At the ωB97M-V/SMD//B3LYP-D4 with no outer waters level, the aqueous [Co(C<sub>2</sub>H<sub>8</sub>N<sub>2</sub>)<sub>2</sub>(H<sub>2</sub>O)<sub>2</sub>]³⁺ ion (octahedral, singlet, ligand bound by 4 amine N; ligand, in any protonation state: ethylenediamine) shows a smallest Wiberg bond order of the Co–N(amine) bonds to the ligand of 0.40, a highest Co–amine N Wiberg bond index to the ligand of 0.49 and a Co–O(water) Wiberg bond order of 0.26.